Relaxed structures from a DFT study of these cases:
- an O vacancy with added 2 H near the interface of amorphous HfO2 on amorphous SiO2 (model 2)
- an O vacancy near the interface of amorphous HfO2 on amorphous SiO2 (model 2)

They can include metastable forms and reference structures, such as a clean host or a free molecule. Learned potentials proposed many of the starting structures, and made any amorphous part.

A periodic cell (H2Hf40O149Si35, charge +2), relaxed in r2SCAN:
226
Lattice="11 0 0 0 11 0 0 0 24.807" pbc="T T T"
O 3.139 1.659 0.034
O 2.506 5.802 0.022
Hf 7.722 1.768 0.275
O 7.236 8.075 0.485
O 4.935 9.399 0.465
O 2.415 9.862 0.455
Hf 1.413 0.719 0.643
O 0.796 7.601 0.691
O 8.733 3.318 1.025
Hf 6.665 4.516 1.085
O 5.358 6.163 1.24
Hf 8.666 9.29 1.222
Hf 10.552 4.163 1.449
O 4.572 3.828 1.494
Hf 4.53 1.849 1.634
O 0.319 2.195 1.613
O 8.265 0.217 1.684
Hf 3.388 5.525 1.727
Hf 5.407 8.062 1.836
O 6.554 2.2 2.02
O 3.376 7.707 2.024
Hf 1.542 8.683 2.12
O 1.57 4.48 2.197
O 0.661 10.658 2.219
O 9.989 8.554 2.413
O 2.753 1.252 2.631
O 7.42 5.146 2.726
O 6.826 9.253 2.848
O 5.11 0.316 2.937
O 10.269 5.518 2.933
Hf 7.085 0.4 3.31
Hf 0.684 1.359 3.508
O 1.195 7.268 3.665
O 3.24 5.494 3.868
O 5.39 7.255 3.95
Hf 10.114 7.33 3.942
Hf 1.174 5.148 4.039
O 2.303 9.678 4.131
Hf 3.63 0.222 4.341
O 10.899 3.154 4.267
Hf 7.301 5.486 4.593
O 7.56 1.789 4.713
O 8.246 7.331 4.673
O 10.248 0.709 4.815
O 7.937 10.17 4.898
O 5.572 4.467 5.048
Hf 6.547 8.632 4.981
O 1.963 1.354 5.094
O 4.427 1.964 5.081
O 10.715 8.873 5.222
O 5.008 10.002 5.268
O 10.81 5.989 5.445
Hf 4.394 6.127 5.399
O 8.193 4.06 5.52
Hf 9.462 2.522 5.642
Hf 1.655 8.898 5.842
O 1.872 4.428 5.865
Hf 6.168 2.683 5.958
O 6.391 6.678 6.145
Hf 9.497 10.31 6.132
O 3.073 7.477 6.195
Hf 2.853 2.767 6.252
O 2.861 10.35 6.818
O 6.033 0.922 7.048
O 6.474 8.934 7.021
O 8.932 1.006 7.155
Hf 0.199 5.404 7.248
O 4.514 3.197 7.269
O 10.16 3.614 7.285
O 0.389 10.078 7.409
Hf 4.948 10.207 7.471
O 4.441 5.726 7.609
O 9.067 8.789 7.557
O 1.016 7.407 7.717
O 7.161 3.249 7.784
Hf 7.572 7.316 7.76
O 1.92 2.124 7.895
O 9.414 6.163 7.967
Hf 3.004 6.847 8.318
O 1.921 4.949 8.376
Hf 1.872 0.067 8.522
Hf 7.293 1.224 8.705
H 10.747 1.73 8.766
Hf 5.383 4.166 8.802
O 7.054 5.513 8.83
O 3.951 8.619 8.767
Hf 10.644 8.581 8.782
Hf 8.778 4.283 8.879
O 3.721 0.495 9.024
O 6.138 10.532 9.081
O 0.299 1.468 9.532
Hf 1.603 3.375 9.531
O 7.152 8.038 9.513
O 8.837 2.375 9.648
O 5.846 2.332 9.71
O 10.813 4.481 9.661
O 1.633 9.512 9.91
O 3.549 3.536 10.062
O 10.163 9.974 10.214
O 2.914 6.73 10.389
O 10.729 7.382 10.422
O 7.948 0.146 10.465
O 5.217 5.354 10.483
Hf 4.415 1.364 10.787
O 8.665 5.383 10.797
Hf 3.477 8.692 10.818
Hf 6.535 9.573 10.793
Hf 9.701 0.935 10.911
Hf 6.842 6.481 10.944
O 4.578 10.353 11.203
H 1.578 4.481 11.302
O 5.287 7.95 11.271
Hf 10.527 5.43 11.426
O 2.49 1.72 11.517
Hf 3.562 5.046 11.614
O 7.904 8.111 11.82
Hf 0.17 8.986 11.773
O 9.98 3.317 11.952
O 0.338 0.372 12.149
O 5.853 1.325 12.206
O 2.126 8.991 12.574
O 8.57 1.341 12.739
Si 1.599 1.192 12.79
O 4.772 4.01 12.808
O 6.543 5.941 12.825
O 0.243 7.074 12.765
O 7.14 10.147 12.898
Si 7.024 0.781 13.104
Si 8.927 2.938 13.114
O 7.475 3.576 13.072
O 9.735 9.438 13.058
O 2.67 5.994 13.161
Si 8.235 8.893 13.182
Si 6.177 4.516 13.451
O 0.315 4.896 13.645
O 1.17 2.43 13.736
O 2.467 0.228 13.764
Si 1.238 6.278 13.808
Si 2.361 9.653 14.091
O 9.701 3.04 14.531
Si 0.261 3.497 14.522
O 7.886 8.128 14.528
O 6.874 1.102 14.653
O 3.709 9.032 14.684
O 6.119 4.514 15.059
O 1.119 9.365 15.109
O 1.275 6.836 15.323
O 8.377 5.79 15.707
O 5.923 9.908 15.766
Si 6.059 0.497 15.906
Si 8.486 7.418 15.86
O 4.563 1.121 15.988
O 0.793 3.896 15.973
O 9.995 7.936 15.965
Si 4.611 8.991 16.026
Si 0.585 8.132 16.064
Si 7.18 4.799 16.243
O 5.117 7.497 16.316
O 7.703 3.406 16.861
O 2.588 2.418 17.037
O 7.597 7.835 17.148
O 6.879 0.925 17.223
O 3.777 9.523 17.298
Si 4.052 1.86 17.352
Si 1.348 3.37 17.401
O 6.405 5.532 17.453
Si 6.169 7.113 17.499
O 0.908 8.317 17.637
Si 6.796 2.446 17.8
O 5.228 2.908 17.752
O 0.095 2.654 18.153
O 1.925 4.512 18.405
O 3.945 0.814 18.577
Si 3.576 10.261 18.732
O 5.574 7.524 18.905
Si 0.804 9.092 19.087
O 2.05 10.095 19.167
O 10.507 10.06 19.203
O 7.352 2.408 19.289
O 9.562 4.365 19.54
Si 10.546 3.062 19.632
O 4.501 9.659 19.899
Si 2.051 4.403 20.034
O 8.127 10.943 20.127
Si 5.192 8.264 20.271
Si 8.118 1.53 20.393
O 9.701 1.909 20.36
O 0.803 8.116 20.384
Si 9.441 10.031 20.421
O 0.864 3.398 20.522
O 3.488 3.839 20.51
O 7.818 6.242 20.523
O 9.01 8.495 20.489
O 1.837 5.834 20.696
Si 9.044 5.219 20.821
O 6.517 8.543 21.131
O 4.262 7.294 21.158
O 10.282 6.103 21.311
Si 0.724 6.803 21.335
Si 7.875 7.693 21.259
O 5.925 4.124 21.612
O 7.371 1.916 21.775
Si 4.343 3.94 21.877
O 10.052 10.43 21.866
O 8.534 4.238 22.009
Si 7.181 3.427 22.354
O 4.195 2.469 22.613
O 3.88 5.263 22.716
Si 4.3 6.853 22.716
O 8.218 7.55 22.842
O 1.026 7.012 22.91
O 3.877 10.739 23.216
O 5.777 6.906 23.356
Si 10.009 10.843 23.415
O 3.49 8.056 23.494
Si 4.24 1.258 23.662
O 0.428 0.499 23.821
O 8.859 0.923 23.771
O 6.878 3.288 23.952
Si 7.24 7.022 24.011
Si 3.682 9.468 24.269
Si 1.053 6.41 24.426
O 9.681 9.601 24.425
O 5.54 1.212 24.677
O 10.966 5.212 24.68
O 7.704 5.656 24.671

A periodic cell (H2Hf40O149Si35), relaxed in r2SCAN:
226
Lattice="11 0 0 0 11 0 0 0 24.807" pbc="T T T"
O 3.106 1.666 0.038
Hf 7.716 1.75 0.329
O 4.959 9.366 0.433
O 7.251 8.02 0.469
O 2.431 9.879 0.477
Hf 1.391 0.702 0.681
O 0.742 7.673 0.696
O 8.713 3.32 1.045
Hf 6.633 4.503 1.069
O 5.308 6.14 1.127
Hf 8.627 9.237 1.304
O 4.543 3.818 1.466
Hf 10.534 4.176 1.497
O 0.279 2.179 1.638
O 8.238 0.194 1.716
Hf 4.509 1.836 1.651
Hf 3.354 5.518 1.669
Hf 5.398 8.003 1.813
O 6.522 2.224 2.025
O 3.373 7.719 1.979
O 1.55 4.458 2.173
Hf 1.542 8.667 2.171
O 0.638 10.624 2.237
O 9.891 8.477 2.528
O 2.734 1.211 2.612
O 7.385 5.245 2.662
O 6.838 9.181 2.814
O 5.097 0.269 2.903
O 10.233 5.447 3.022
Hf 7.06 0.347 3.348
Hf 0.662 1.348 3.539
O 1.157 7.189 3.556
O 3.25 5.587 3.73
O 5.432 7.151 3.886
Hf 1.242 5.119 4.055
Hf 10.139 7.267 4.069
O 2.282 9.615 4.182
Hf 3.609 0.169 4.33
O 10.991 3.157 4.346
Hf 7.181 5.479 4.555
O 7.546 1.74 4.69
O 10.213 0.712 4.79
O 8.261 7.246 4.855
Hf 6.518 8.553 4.933
O 7.934 10.104 4.862
O 4.444 1.887 5.045
O 5.498 4.407 5.005
O 1.963 1.31 5.067
O 5.01 9.934 5.202
O 10.76 8.845 5.28
O 8.099 4.023 5.437
Hf 4.26 6.005 5.461
O 10.992 5.952 5.526
Hf 9.441 2.532 5.649
O 2.328 4.518 5.756
Hf 6.175 2.658 5.949
Hf 1.688 8.972 6.005
O 6.26 6.64 6.13
Hf 9.477 10.3 6.139
Hf 2.893 2.71 6.238
O 3.079 7.501 6.228
O 2.903 10.474 6.836
O 6.01 0.879 7.026
O 6.494 8.911 6.952
O 8.895 1.016 7.089
O 4.541 3.12 7.237
O 10.085 3.711 7.187
Hf 0.173 5.471 7.434
O 0.36 10.136 7.418
Hf 4.97 10.14 7.4
O 4.382 5.665 7.638
O 9.021 8.87 7.593
Hf 7.555 7.296 7.692
O 7.124 3.2 7.761
O 1.035 7.485 7.771
O 1.909 2.189 7.871
O 9.408 6.301 7.97
O 1.906 5.018 8.439
Hf 2.994 6.825 8.417
Hf 1.65 0.267 8.61
Hf 7.267 1.201 8.713
O 7.045 5.505 8.716
O 4.004 8.657 8.664
Hf 5.294 4.09 8.829
Hf 8.762 4.244 8.828
Hf 10.607 8.615 8.841
O 6.084 10.489 9.051
O 3.411 0.272 9.514
O 10.755 4.531 9.516
O 7.084 8.018 9.479
O 8.805 2.386 9.597
O 5.847 2.261 9.741
Hf 1.589 3.36 9.709
O 0.505 1.522 9.769
O 1.486 9.452 9.842
O 3.579 3.327 9.881
O 10.133 10.02 10.261
O 5.235 5.429 10.383
O 7.94 0.185 10.456
O 2.918 7.016 10.453
O 10.637 7.411 10.466
Hf 3.437 9.134 10.573
O 8.648 5.359 10.654
Hf 6.968 6.461 10.78
Hf 6.573 9.641 10.809
Hf 9.791 1.075 10.902
Hf 4.364 1.539 10.969
H 1.435 4.671 11.233
O 5.115 7.989 11.348
Hf 10.566 5.432 11.446
O 4.773 10.465 11.365
O 2.472 1.922 11.771
O 10.167 3.204 11.764
O 7.817 8.142 11.829
Hf 0.185 9.008 11.785
Hf 4.174 6.18 11.983
O 0.353 0.345 12.235
O 5.825 1.517 12.367
O 2.158 9.116 12.491
O 8.582 1.602 12.66
O 7.408 3.753 12.747
O 6.253 6.114 12.734
O 4.647 4.273 12.771
O 0.313 7.043 12.783
Si 1.554 1.226 12.923
Si 8.987 3.348 12.909
H 9.336 5.024 12.891
O 7.243 10.288 12.879
Si 7.118 0.953 13.089
O 9.75 9.352 13.099
Si 8.215 8.945 13.177
Si 6.124 4.571 13.326
O 2.812 6.412 13.419
O 0.674 4.81 13.682
O 2.506 0.26 13.832
Si 1.294 6.315 13.882
O 0.999 2.263 14.023
Si 2.395 9.676 14.034
O 9.623 3.296 14.426
O 7.818 8.18 14.525
Si 0.22 3.531 14.598
O 3.756 9.062 14.616
O 7.002 1.156 14.677
O 6.277 4.517 14.931
O 1.165 9.322 15.06
O 1.107 6.793 15.426
O 8.432 5.88 15.729
O 5.932 9.978 15.759
Si 6.12 0.568 15.877
Si 8.463 7.515 15.86
O 4.631 1.223 15.964
O 9.933 8.129 16.001
Si 4.619 9.056 15.971
O 0.628 3.891 16.112
Si 0.542 8.178 16.064
Si 7.251 4.833 16.173
O 5.098 7.553 16.268
O 7.745 3.461 16.866
O 2.65 2.547 17.014
O 6.911 0.966 17.228
O 7.547 7.878 17.155
O 3.75 9.579 17.229
Si 4.092 1.928 17.33
O 6.372 5.545 17.33
Si 6.127 7.118 17.446
Si 1.339 3.37 17.456
O 0.889 8.382 17.636
Si 6.849 2.487 17.801
O 5.277 2.942 17.796
O 0.198 2.534 18.273
O 3.918 0.854 18.528
O 1.87 4.521 18.483
Si 3.59 10.29 18.678
O 5.492 7.434 18.865
Si 0.818 9.114 19.1
O 2.093 10.083 19.194
O 7.439 2.423 19.279
O 10.543 10.102 19.266
O 9.616 4.301 19.552
Si 10.599 3 19.711
O 4.575 9.677 19.794
Si 2.044 4.408 20.103
O 8.137 10.93 20.131
Si 5.18 8.25 20.208
Si 8.138 1.516 20.405
O 9.73 1.87 20.446
O 0.806 8.105 20.373
O 9.021 8.47 20.44
Si 9.443 10.014 20.45
O 3.501 3.861 20.539
O 7.839 6.195 20.471
O 0.885 3.386 20.628
Si 9.058 5.174 20.804
O 1.839 5.833 20.782
O 6.532 8.496 21.031
O 4.215 7.359 21.138
Si 7.887 7.652 21.203
O 10.275 6.088 21.285
Si 0.701 6.818 21.355
O 5.938 4.125 21.634
O 7.348 1.895 21.759
Si 4.356 3.96 21.907
O 10.003 10.362 21.923
O 8.541 4.202 21.995
Si 7.187 3.399 22.366
O 4.19 2.492 22.643
O 3.906 5.303 22.722
Si 4.28 6.906 22.697
O 8.214 7.526 22.79
O 0.926 7.07 22.929
O 3.865 10.75 23.219
O 5.766 7.01 23.293
O 3.444 8.078 23.482
Si 9.968 10.803 23.473
Si 4.217 1.266 23.685
O 8.829 0.907 23.79
O 0.394 0.456 23.858
O 6.879 3.231 23.951
Si 7.226 7.016 23.967
Si 3.678 9.476 24.282
Si 0.966 6.466 24.451
O 9.629 9.579 24.489
O 7.62 5.602 24.561
O 5.512 1.2 24.698
O 10.871 5.281 24.735
O 2.416 5.829 24.793

A periodic cell (H2Hf40O149Si35, charge +3, net moment 1 μB), relaxed in r2SCAN:
226
Lattice="11 0 0 0 11 0 0 0 24.807" pbc="T T T"
Hf 7.917 1.842 0.077
O 2.83 5.777 0.073
O 7.877 5.588 0.309
O 2.6 9.834 0.38
Hf 1.694 0.726 0.493
O 1.015 7.546 0.601
O 7.303 8.04 0.566
O 5.09 9.415 0.574
Hf 8.865 9.32 0.744
O 8.914 3.297 1.072
O 8.243 0.092 1.374
O 0.552 2.223 1.368
Hf 10.726 4.172 1.402
Hf 4.753 1.825 1.528
O 4.781 3.795 1.638
Hf 6.943 4.401 1.593
O 6.798 2.221 1.896
Hf 3.593 5.503 1.852
O 5.681 6.097 1.857
O 3.517 7.66 2.009
Hf 5.552 8.113 2.011
Hf 1.709 8.689 2.011
O 0.796 10.666 2.023
O 10.06 8.67 2.095
O 1.739 4.558 2.215
O 2.935 1.201 2.424
O 10.395 5.713 2.71
O 6.751 9.43 3.035
O 5.307 0.56 3.063
Hf 7.337 0.426 3.204
Hf 0.549 1.344 3.204
O 7.781 4.63 3.347
O 1.229 7.379 3.598
Hf 10.092 7.525 3.686
O 10.807 3.264 3.797
O 9.697 0.842 3.927
Hf 1.14 5.315 3.955
O 3.286 5.494 4.037
O 2.418 9.686 4.034
O 5.224 7.631 4.133
Hf 3.609 0.3 4.192
O 8.204 7.459 4.347
O 7.309 2.099 4.636
O 1.724 1.329 4.86
O 10.75 9.18 4.896
O 4.137 2.087 5.044
Hf 9.228 2.687 4.998
Hf 7.65 5.611 5.016
O 7.79 10.468 5.032
Hf 6.503 8.882 5.146
O 10.641 6.221 5.262
O 5.82 4.666 5.352
Hf 4.466 6.31 5.422
O 4.887 10.178 5.409
O 1.412 4.396 5.802
Hf 1.641 9.031 5.764
Hf 5.817 2.646 5.906
Hf 9.609 10.568 5.868
O 8.742 4.357 6.145
Hf 2.473 2.767 6.172
O 6.583 6.966 6.184
O 2.993 7.554 6.19
O 9.537 1.487 6.493
O 2.661 10.419 6.871
O 5.932 1.014 7.15
Hf 0.114 5.678 7.089
O 8.863 9.084 7.108
O 4.167 3.329 7.198
O 6.204 9.112 7.297
O 0.223 10.175 7.284
O 4.378 5.946 7.556
O 0.893 7.588 7.609
Hf 4.622 10.33 7.571
O 6.898 3.349 7.725
O 1.611 2.122 7.769
O 9.371 6.442 7.933
Hf 7.532 7.684 7.94
O 10.483 4.028 8.129
O 1.805 5.176 8.293
Hf 2.859 6.969 8.309
Hf 5.272 4.376 8.527
Hf 8.556 4.383 8.544
Hf 10.299 8.623 8.535
Hf 1.386 0.208 8.696
O 6.908 5.765 8.703
Hf 6.911 1.466 8.897
O 3.874 8.689 8.872
O 3.303 0.599 9.125
Hf 1.051 3.585 9.35
O 5.628 10.903 9.352
O 8.646 2.481 9.466
O 5.466 2.563 9.744
O 0.365 1.677 9.827
O 7.292 8.173 9.865
O 10.364 10.244 9.862
O 1.688 9.537 10.094
O 7.943 0.087 10.155
O 5.053 5.266 10.277
O 2.86 6.69 10.426
O 10.483 7.663 10.391
O 8.476 5.128 10.572
Hf 9.652 1.008 10.705
O 2.761 3.623 10.67
O 0.225 4.788 10.688
Hf 4.285 1.162 10.781
Hf 6.303 9.712 10.792
Hf 6.68 6.406 10.889
Hf 3.333 8.61 10.921
H 2.568 2.854 11.308
H 9.095 3.661 11.255
O 5.301 7.906 11.296
O 4.363 10.232 11.416
Hf 10.087 6.081 11.511
Hf 0.236 9.202 11.648
Hf 3.716 5.115 11.792
O 6.104 0.843 11.854
O 2.624 1.441 11.862
O 9.54 3.006 11.854
O 0.226 0.321 12.162
O 8.187 7.159 12.255
O 5.788 5.613 12.638
O 2.048 9.041 12.699
O 9.593 9.335 12.743
O 4.551 3.491 12.769
O 0.245 7.234 12.812
O 7.133 9.708 12.771
O 8.515 1.046 12.855
Si 1.461 1.094 12.932
Si 7.025 0.36 13.047
O 7.274 3.406 13.094
Si 8.67 2.659 13.213
O 2.52 5.851 13.184
Si 8.302 8.512 13.164
Si 5.862 4.179 13.434
O 0.968 2.507 13.528
O 0.027 4.966 13.647
Si 1.099 6.239 13.809
O 2.063 0.183 14.123
Si 2.128 9.578 14.282
Si 0.118 3.522 14.438
O 6.57 0.763 14.497
O 9.58 2.962 14.49
O 8.037 8.175 14.686
O 3.476 8.934 14.864
O 5.863 4.384 15.021
O 0.862 9.179 15.225
O 1.229 6.688 15.35
O 8.122 5.675 15.616
O 0.813 3.812 15.841
O 5.805 9.634 15.8
Si 5.907 0.225 15.874
O 4.413 0.822 16.013
Si 8.403 7.251 15.972
Si 4.457 8.796 16.144
Si 6.964 4.664 16.189
Si 0.508 7.897 16.191
O 9.945 7.544 16.256
O 4.948 7.291 16.415
O 7.55 3.253 16.698
O 2.483 2.177 17.003
O 6.826 0.756 17.079
O 7.46 7.647 17.217
Si 1.343 3.275 17.282
Si 3.945 1.633 17.353
O 6.257 5.342 17.468
O 3.744 9.342 17.467
O 5.127 2.71 17.632
Si 6.035 6.929 17.581
Si 6.699 2.27 17.674
O 0.987 8.097 17.716
O 0.022 2.683 18.006
O 2.023 4.384 18.257
O 3.932 0.661 18.647
Si 3.522 10.119 18.87
O 5.527 7.371 19.01
Si 0.803 8.94 19.113
O 10.396 9.743 19.111
O 7.261 2.265 19.156
O 1.96 10.051 19.199
O 9.661 4.479 19.447
Si 10.549 3.106 19.501
Si 2.131 4.303 19.893
O 4.387 9.456 20.058
O 8.181 10.895 20.09
O 9.65 1.977 20.173
Si 8.113 1.495 20.279
O 0.905 3.337 20.369
O 3.549 3.726 20.411
Si 5.209 8.111 20.399
Si 9.522 10.045 20.439
O 1.932 5.76 20.504
O 8.023 6.372 20.491
O 0.887 8.052 20.459
Si 9.18 5.272 20.779
O 9.14 8.642 21.091
O 6.56 8.486 21.201
Si 0.903 6.686 21.323
O 4.443 7.06 21.337
O 10.444 6.027 21.408
Si 7.933 7.683 21.447
O 5.995 4.133 21.499
O 10.378 10.798 21.582
O 7.423 1.91 21.682
Si 4.427 3.824 21.767
O 8.604 4.243 21.879
Si 7.257 3.439 22.241
O 4.416 2.305 22.419
O 3.885 5.038 22.711
Si 4.371 6.61 22.893
O 1.394 6.832 22.856
O 8.126 7.273 23.011
Si 10.323 0.023 23.168
O 4.154 10.63 23.186
Si 4.505 1.175 23.543
O 0.769 0.544 23.636
O 3.723 7.975 23.572
O 9.214 1.101 23.653
O 5.762 6.481 23.737
O 7.066 3.338 23.844
O 9.91 9.659 23.982
Si 7.253 6.784 24.27
Si 3.917 9.408 24.28
Si 1.355 6.317 24.401
O 5.799 1.185 24.566
O 0.267 5.124 24.614
O 3.413 1.649 24.703

A periodic cell (H2Hf40O149Si35, charge +4), relaxed in r2SCAN:
226
Lattice="11 0 0 0 11 0 0 0 24.807" pbc="T T T"
O 7.79 5.753 0.003
O 2.581 5.857 0.025
Hf 7.767 1.845 0.176
O 2.428 9.951 0.417
O 7.258 8.185 0.491
O 4.945 9.519 0.495
Hf 1.461 0.83 0.607
O 0.852 7.661 0.622
O 8.784 3.372 0.978
Hf 6.723 4.556 1.138
Hf 8.756 9.396 1.094
Hf 10.563 4.269 1.411
O 5.447 6.238 1.386
O 4.616 3.893 1.475
O 8.317 0.289 1.625
Hf 4.587 1.921 1.564
O 0.356 2.307 1.6
Hf 3.449 5.604 1.726
Hf 5.442 8.185 1.852
O 6.622 2.271 1.957
O 3.403 7.783 1.992
Hf 1.565 8.765 2.038
O 1.59 4.59 2.185
O 0.705 10.774 2.203
O 10.087 8.703 2.315
O 2.797 1.34 2.569
O 7.452 4.999 2.854
O 10.277 5.657 2.896
O 6.799 9.436 2.906
O 5.183 0.476 2.956
Hf 7.167 0.546 3.259
Hf 0.677 1.459 3.462
O 1.223 7.385 3.616
O 3.271 5.546 3.889
Hf 10.14 7.517 3.871
Hf 1.156 5.287 3.983
O 5.332 7.506 3.97
O 2.342 9.776 4.161
Hf 3.634 0.338 4.261
O 10.908 3.271 4.279
O 8.226 7.518 4.434
Hf 7.466 5.618 4.644
O 7.613 2.04 4.705
O 10.244 0.855 4.832
O 1.976 1.432 5.034
O 4.393 2.114 5.029
Hf 6.551 8.823 4.989
O 7.923 10.365 4.974
O 5.711 4.641 5.145
O 10.716 9.037 5.223
Hf 4.444 6.28 5.313
O 4.97 10.177 5.339
O 10.793 6.189 5.389
Hf 9.503 2.676 5.681
O 8.48 4.375 5.707
O 1.771 4.549 5.845
Hf 6.089 2.742 5.87
Hf 1.659 9.035 5.862
O 6.53 6.913 6.11
Hf 2.761 2.875 6.207
O 3.062 7.564 6.202
Hf 9.527 10.49 6.172
O 2.791 10.407 6.958
O 6.015 1.065 7.065
Hf 0.277 5.578 7.138
O 6.347 9.104 7.143
O 8.905 1.199 7.195
O 4.432 3.271 7.247
O 4.469 5.826 7.433
O 10.316 3.798 7.484
O 8.992 8.926 7.528
O 0.31 10.132 7.517
Hf 4.84 10.409 7.491
O 1.046 7.521 7.72
O 1.777 2.177 7.767
O 7.169 3.407 7.754
Hf 7.484 7.589 7.821
O 9.507 6.404 8.065
Hf 3.058 6.902 8.229
O 1.911 5.082 8.343
Hf 5.433 4.303 8.602
Hf 1.737 0.178 8.68
Hf 7.256 1.405 8.717
Hf 8.748 4.545 8.721
O 6.986 5.754 8.702
Hf 10.555 8.503 8.743
O 4.008 8.571 8.884
O 3.588 0.698 9.134
O 5.976 10.822 9.15
Hf 1.327 3.406 9.368
O 5.744 2.584 9.737
O 0.477 1.502 9.788
O 8.815 2.647 9.753
O 7.306 8.18 9.754
O 1.698 9.498 10.011
O 10.889 4.654 10.074
O 8.101 0.195 10.19
O 4.953 5.515 10.163
O 10.234 9.908 10.229
O 2.983 3.541 10.452
O 2.672 6.704 10.484
O 10.675 7.38 10.475
O 8.387 5.259 10.637
H 1.705 6.658 10.597
H 8.897 3.043 10.676
Hf 9.914 0.785 10.843
Hf 6.428 9.809 10.755
Hf 4.392 1.441 10.917
Hf 6.691 6.506 10.905
Hf 3.452 8.752 10.896
O 4.454 10.374 11.198
O 5.358 8.03 11.356
Hf 10.105 5.581 11.63
Hf 3.801 4.889 11.723
Hf 0.257 8.924 11.804
O 6.189 0.826 11.906
O 2.683 1.339 11.888
O 9.71 3.39 11.997
O 0.345 0.175 12.258
O 8.202 7.178 12.264
O 5.779 5.459 12.543
O 4.719 3.25 12.587
O 8.692 1.148 12.728
O 2.168 8.928 12.653
O 7.377 9.772 12.714
O 0.376 6.962 12.758
Si 7.226 0.412 13.036
Si 1.592 0.987 12.998
O 7.363 3.343 13.113
O 2.616 5.591 13.14
O 9.789 9.139 13.063
Si 8.843 2.759 13.188
Si 8.356 8.47 13.239
Si 5.938 4.046 13.373
O 1.05 2.334 13.704
O 0.156 4.792 13.662
Si 1.235 6.056 13.826
O 2.244 0.056 14.145
Si 2.274 9.457 14.25
O 6.857 0.76 14.524
Si 0.175 3.379 14.548
O 9.626 2.883 14.58
O 7.903 8.129 14.718
O 3.645 8.801 14.735
O 5.821 4.274 14.952
O 0.992 9.048 15.151
O 1.358 6.58 15.342
O 8.072 5.607 15.509
O 5.873 9.703 15.767
Si 6.037 0.287 15.852
O 4.572 0.981 15.892
Si 8.413 7.159 15.921
O 0.766 3.791 15.96
O 9.994 7.402 16.005
Si 6.934 4.594 16.118
Si 0.548 7.801 16.121
Si 4.579 8.78 16.058
O 5.114 7.3 16.335
O 7.575 3.217 16.644
O 2.573 2.281 16.956
O 6.881 0.753 17.136
Si 4.032 1.703 17.266
O 7.588 7.516 17.261
O 3.728 9.321 17.298
Si 1.366 3.258 17.378
O 6.242 5.279 17.399
Si 6.108 6.87 17.554
Si 6.777 2.278 17.706
O 5.208 2.734 17.689
O 0.843 8.109 17.672
O 0.108 2.585 18.154
O 1.985 4.408 18.338
O 3.947 0.654 18.482
Si 3.537 10.122 18.696
O 5.502 7.304 18.946
Si 0.758 9.013 19.053
O 1.995 10.029 19.073
O 10.462 9.987 19.124
O 7.405 2.336 19.16
O 9.621 4.374 19.517
Si 10.576 3.047 19.626
O 4.453 9.52 19.863
Si 2.087 4.378 19.974
O 8.141 10.942 20.15
Si 5.168 8.149 20.272
Si 8.122 1.536 20.359
O 9.7 1.928 20.368
O 0.798 8.124 20.4
Si 9.47 10.043 20.404
O 0.908 3.379 20.494
O 3.53 3.864 20.476
O 7.883 6.25 20.493
O 1.846 5.836 20.564
O 9.046 8.518 20.585
Si 9.103 5.225 20.8
O 6.509 8.483 21.084
O 4.256 7.244 21.23
O 10.332 6.087 21.345
Si 0.774 6.782 21.298
Si 7.889 7.682 21.264
O 5.946 4.217 21.579
O 7.333 1.978 21.704
Si 4.37 3.974 21.846
O 10.179 10.519 21.784
O 8.57 4.253 21.984
Si 7.19 3.488 22.303
O 4.266 2.483 22.545
O 3.874 5.241 22.748
Si 4.304 6.832 22.788
O 1.16 6.99 22.854
O 8.191 7.54 22.858
O 3.93 10.769 23.181
Si 10.089 10.936 23.324
O 5.773 6.849 23.469
O 3.546 8.089 23.547
Si 4.3 1.291 23.603
O 8.888 0.964 23.684
O 0.469 0.634 23.79
O 6.915 3.381 23.915
Si 7.253 7.052 24.066
Si 3.717 9.529 24.258
O 9.784 9.668 24.322
Si 1.132 6.449 24.383
O 5.602 1.266 24.624
O 0.032 5.266 24.639
O 3.201 1.714 24.784
